Calculations on thermal ALD of NiSi on Ni/Si-terminated NiSi(111) from Ni(iPr-amd)2, then SiH3Cl (doses: 10 Pa for 2 s then 100 Pa for 10 s, with 5 s purges, iPr-amd: N,N'-diisopropylacetamidinate) with a mean-field microkinetic model on rev-vdW-DF2 (worse than guessing on published processes) (remark: this model missed its lab check; growth from the precursor alone may be false; the precursor already loosens a ligand as it lands; the model has no sink for the precursor's carbon, so any that stays limits growth; some by-products' volatility is assumed; no growth of NiSi, with solid C favoured; that may be false, as this functional puts deposition too far uphill) yield a net Ni growth per cycle (300 °C) of 0.00 atoms/nm², a net Si growth per cycle (300 °C) of 0.0092 atoms/nm², a net Ni growth per cycle (400 °C) of 0.022 atoms/nm² and a net Si growth per cycle (400 °C) of 0.044 atoms/nm².
Calculations on nickel thermal ALD on the Ni(111) surface by alternating NiCl₂ and CH₃CH₂OH pulses (doses: 10 Pa for 2 s then 100 Pa for 10 s, with 5 s purges) with a mean-field microkinetic model on rev-vdW-DF2 (worse than guessing on published processes) (remark: this model missed its lab check; growth may be false or begin too cold, as the functionals may put it too far downhill; may miss an oxide, with no Hubbard U; by-products leave only because the model's crowding weakens their binding; unlimited, CVD-like growth from an endless supply of gas) yield a net Ni growth per cycle (400 °C) of 2.4 atoms/nm².